Calculated properties

| Compound | Symmetry | Functional | Result |
|---|---|---|---|
| GeHfTe4 | No. 36 | r²SCAN+rVV10 | E_exf 22.7 meV Å⁻² |
| CdMoBr6 | P312 | r²SCAN+rVV10 | maximum local magnetic moment 1.60 μB; saturation magnetisation μ_0M_s 0.10 T; absolute spin polarisation at the Fermi level 100 %; min(E_non-FM) − EFM 23 meV per magnetic atom |
| Bi4Cu2Mn3Sr | No. 164 | r2SCAN meta-GGA | magnetic moment 1.3 μ_B/atom |
| TlCdBr3 | Pnma | r2SCAN meta-GGA | formation energy from the elements -1.1 eV per atom |